DFT results

When SnO2 (stannic oxide) [P4_2/nmc, no. 137] (same cell size and shape as ZrO2) is calculated with r²SCAN+SOC, the lowest q = 0 optical phonon frequency ν_opt (minus sign if imaginary) is -100.6 cm^-1.

When Ag1 Li2 Sb1 [Fm-3m, no. 225] is calculated with RPBE, the D(E) averaged from about 0.2 eV below to about 0.2 eV above EF is 0.291 states/eV per atom and the mean carrier speed at the Fermi energy is 5.893 10⁵ m/s.

We ran PBE on Ba1 Pb1 Se6 Sn2 [P4/mmm, no. 123] (remark: doubtful: it includes the strain energy of another functional's geometry) and found that its formation energy from the elements is -0.41 eV atom⁻¹.

We ran HSE06 on a 2D sheet of Bi1 Br6 In1 (in-plane εxx = εyy = +2.4%) and found that its E_vac − E_CBM is 3.83 eV.

We ran PBEsol on Hf1 O8 Ti1 V2 [Pm, no. 6] ((010) plane strained biaxially by +0.8%) and found that its V/N is 17.1 Å^3/atom.

When Ga1 In1 N1 Sb1 [R3m, no. 160] ((0001) plane strained biaxially by +0.8%) is calculated with MACE-MPA-0 (machine-learned potential), the V/N is 22.5 Å^3/atom.

When Ni7 Si4 [P-6m2, no. 187] ((0001) plane strained biaxially by +1.5%) is calculated with PBEsol, the out-of-plane strain ε⊥ for the (0001) orientation is -0.841 %.

We ran rev-vdW-DF2 on NbWSe3Te [P3m1] and found that its D(E) averaged from about 0.2 eV below to about 0.2 eV above EF is 0.543 states/eV per atom.